Calculations on the (110) surface plane of SnS (stannous sulfide) (Pnma) (t_film = 3.8 Å) with DFT (PBEsol) yield a surface energy per unit area of 0.3 J m-2.